When Li₂Au₂SeS (C2/m) (+1% biaxial strain in the (010) plane) is calculated with PET-MAD-S 1.6 (machine-learned potential), the volume is 24 Å3/atom. We ran PBEsol on Mo2ZnO4 (Fd-3m) (-0.75% uniaxial strain along [110]) and found that its volume is 11 Å3/atom.